First-principles data

With HSE06, we obtain for Na5CeO5 (C2/m, No. 12) a largest unsigned sphere-projected magnetic moment among oxygen sites of 0.43 Bohr magnetons. Calculations on Ca2Cu3O4Br2 (I4/mmm) with HSE06 yield a largest unsigned sphere-projected magnetic moment among copper sites of 0.72 Bohr magnetons. With HSE06, we obtain for C10H8Cl2CuN2 (P-1, No. 2) a largest unsigned sphere-projected magnetic moment among copper sites of 0.69 Bohr magnetons. Calculations on Rb4NaZn3F12 (Im-3m) with HSE06 yield a largest unsigned sphere-projected magnetic moment among zinc sites of 0.10 Bohr magnetons.